* As1 Ba1 Pd1 [P-6m2]: r2SCAN energy of formation -1.08 eV/atom
* B4 Ta1 W3 [Pmm2]: GAM energy of formation -0.81 eV/atom
* TiV2CN2 [P-3m1]: PBEsol energy of formation -1.21 eV/atom
* Mg1 Pb2 S3 [Immm]: r2SCAN+rVV10+SOC (remark: doubtful: it includes the strain energy of another functional's geometry) energy of formation -0.93 eV/atom
* Al1 Ga2 O7 P1 [Cm]: r2SCAN energy of formation -2.49 eV/atom
* Au1 Li1 Pd2 Sc2 [Amm2]: r2SCAN+SOC energy of formation -0.75 eV/atom
* AgRhCu3 [P2/m]: PBEsol energy of formation 0.17 eV/atom
* Ir1 Nb1 Ta2 [P4/mmm]: r2SCAN energy of formation -0.41 eV/atom
* Gd3 Rb2 S6 Tl1 [C2/m]: HSE06 energy of formation -1.89 eV/atom
* Ir7 W1 [Fm-3m]: LDA energy of formation -0.14 eV/atom
* Hf1 Mg2 Zn6 [P6/mmm]: r2SCAN energy of formation -0.14 eV/atom
* Ba1 In2 Mg6 [P4/mmm]: r2SCAN energy of formation -0.22 eV/atom
* As1 La1 O1 Zn1 [R-3m]: SevenNet-0 (machine-learned potential) energy of formation -1.88 eV/atom
* As2 In2 O1 Rb2 [C2/m]: HSE06 energy of formation -0.81 eV/atom
* Lu3 Mg1 O1 [Pmmm]: r2SCAN+D3(BJ) energy of formation -1.20 eV/atom
* Ge1 I6 Sr2 [R-3m]: LDA energy of formation -1.56 eV/atom
* NaLiSeO4 [F-43m]: MACE-MPA-0+D3(BJ) (machine-learned potential) energy of formation -1.37 eV/atom
* I6 La1 Rb3 [C2/m]: optB88-vdW energy of formation -1.90 eV/atom
* Cs1 La1 Te3 Zn1 [Cmcm]: LDA (remark: doubtful: it includes the strain energy of another functional's geometry) energy of formation -1.09 eV/atom
* Mo1 O8 Si1 Y2 [I-4]: HSE06 energy of formation -3.01 eV/atom
* ordered TiGa0.5Al1.5 [R-3m]: r2SCAN energy of formation -0.41 eV/atom
* Al1 H5 K2 [P4/mmm]: PBEsol energy of formation -0.27 eV/atom
* Co1 Ge2 Ru1 Sr1 [I-4m2]: HSE06 energy of formation -0.39 eV/atom
* Al1 As1 Ga1 N1 [Cc]: HSE06 energy of formation -0.60 eV/atom